- bare Cu(111) surface, C atom (bonded to 2 H, C and S; one of 2 alike) of intact adsorbed Et2S, coverage 1.14 × 10¹⁴ cm⁻²: r2SCAN ΔSCF on r2SCAN+rVV10 geometries (remark: not checked against measurements) core-level C 1s binding-energy shift (relative to C bonded to 2 H, C and S in gaseous Et2S, after adding the adsorbate-free surface's work function) -0.79 eV, initial-state part of the C 1s shift (relative to C bonded to 2 H, C and S in gaseous Et2S, after adding the adsorbate-free surface's work function) 1.75 eV, final-state (screening) part of the C 1s shift (relative to C bonded to 2 H, C and S in gaseous Et2S, after adding the adsorbate-free surface's work function) -2.54 eV
- transition state of the gas-phase protolysis Pt(MeCp)(CH3)3 + (CH3)2NNH2 → Pt(CH3N(CH3)NH)(MeCp)(CH3)2 + CH4, S = 0 pathway: ωB97X-D3(BJ) bond-forming H···C distance 1.42 Å, Mayer bond order of the forming H-C bond 0.49